Calculated properties

InWN₃ (P2₁/m) by r²SCAN → ν (Hill average) 0.339, polycrystalline P-wave velocity 4.191 km/s, aggregate shear-wave velocity VS 2.071 km/s, Debye temperature derived from elastic moduli 279.1 K
β-lead(II) fluoride by PBEsol → ν (Hill average) 0.358, polycrystalline P-wave velocity 3.709 km/s, aggregate shear-wave velocity VS 1.742 km/s, Debye temperature derived from elastic moduli 226.8 K [observed: Poisson's ratio 0.334 (fluorite, 298 K, Hill average of single-crystal elastic constants, resonance), longitudinal speed of sound 3.407 km/s (fluorite, 298 K, Hill average of single-crystal elastic constants, resonance), transverse speed of sound 1.717 km/s (fluorite, 300 K, Hill average of single-crystal elastic constants, ultrasonic pulse), Debye temperature 219 K (cubic)]
MgHfF₆ (Fm3̄m) by PBEsol → ν (Hill average) 0.291, polycrystalline P-wave velocity 5.570 km/s, aggregate shear-wave velocity VS 3.023 km/s, Debye temperature derived from elastic moduli 400.1 K
YNi₄Cu (F4̄3m) by PBEsol → ν (Hill average) 0.317, polycrystalline P-wave velocity 5.498 km/s, aggregate shear-wave velocity VS 2.846 km/s, Debye temperature derived from elastic moduli 404.1 K
CsO₄Br (F4̄3m) by LDA → ν (Hill average) 0.302, polycrystalline P-wave velocity 3.273 km/s, aggregate shear-wave velocity VS 1.744 km/s, Debye temperature derived from elastic moduli 216.5 K
Ta₆RuCo (Pm3̄) by PBEsol → ν (Hill average) 0.305, polycrystalline P-wave velocity 4.885 km/s, aggregate shear-wave velocity VS 2.587 km/s, Debye temperature derived from elastic moduli 339.7 K
MgAuSb (F-43m) by r²SCAN → ν (Hill average) 0.340, polycrystalline P-wave velocity 3.750 km/s, aggregate shear-wave velocity VS 1.849 km/s, Debye temperature derived from elastic moduli 218.6 K
PdRh₂Zn (I4̄m2) by PBEsol → ν (Hill average) 0.327, polycrystalline P-wave velocity 5.441 km/s, aggregate shear-wave velocity VS 2.758 km/s, Debye temperature derived from elastic moduli 385.2 K
WTiSi₂ (Imm2) by PBEsol → ν (Hill average) 0.310, polycrystalline P-wave velocity 5.959 km/s, aggregate shear-wave velocity VS 3.125 km/s, Debye temperature derived from elastic moduli 427.5 K
V₆RhSi (Pm3̄) by HSE06 → ν (Hill average) 0.310, polycrystalline P-wave velocity 7.209 km/s, aggregate shear-wave velocity VS 3.782 km/s, Debye temperature derived from elastic moduli 537.1 K
antiperovskite Mg₃NSb by r²SCAN → ν (Hill average) 0.189, polycrystalline P-wave velocity 6.516 km/s, aggregate shear-wave velocity VS 4.035 km/s, Debye temperature derived from elastic moduli 522.0 K
calcium fluorosilicate (CaSiF₆) (Fm3̄m) by HSE06 → ν (Hill average) 0.313, polycrystalline P-wave velocity 6.569 km/s, aggregate shear-wave velocity VS 3.429 km/s, Debye temperature derived from elastic moduli 459.0 K